First-principles data

Within r²SCAN, a (170)-oriented surface of titanium vanadium boride TiVB$_{3}$ (space group Cmcm) is found to have a γ$_{surf}$ of 3.47 J/m2.

Within r²SCAN, the (0001) surface of MgSe (space group P63/mmc) is found to have a γ$_{surf}$ of 0.23 J/m2.

Within r²SCAN+rVV10, Th$_{2}$CAs(10$\bar{1}$0) surface (space group P6$_{3}$/mmc) is found to have a γ$_{surf}$ of 1.21 J/m2.

Within r²SCAN, a (123)-oriented surface of manganese cobalt silicide Mn$_{5}$Co$_{6}$Si (space group Immm) is found to have a γ$_{surf}$ of 2.45 J/m2.

a tetragonal AgInGeS4(001) slab (space group I-4) was studied in r²SCAN (remark: may be polar), where its γ$_{surf}$ equals 0.55 J/m2.

intermetallic HfNi(102) surface (space group Pnma) (spin-restricted) was studied in r²SCAN, where its γ$_{surf}$ equals 2.09 J/m2.

intermetallic Ni$_{2}$In$_{2}$Ga(11$\bar{2}$0) surface (space group P$\bar{3}$m1) (spin-restricted) was studied in r²SCAN, where its γ$_{surf}$ equals 1.19 J/m2.

Within r²SCAN, a (210)-oriented surface of actinium ruthenium germanide AcRuGe$_{3}$ (space group Pm$\bar{3}$n) is found to have a γ$_{surf}$ of 0.99 J/m2.

Within r²SCAN, the (100) surface of Ru2PtGa3 (space group Cmmm) is found to have a γ$_{surf}$ of 1.78 J/m2.

Within r²SCAN, the (0001) surface of SrZr(BO3)2 (space group R-3) (remark: may be polar) is found to have a γ$_{surf}$ of 2.17 J/m2.

intermetallic PdGaSn(331) surface (space group F$\bar{4}$3m) was studied in PBEsol, where its γ$_{surf}$ equals 0.90 J/m2.

Within r²SCAN, intermetallic Ti$_{2}$FeAl$_{3}$(21$\bar{3}$1) surface (space group R$\bar{3}$m) is found to have a γ$_{surf}$ of 1.91 J/m2.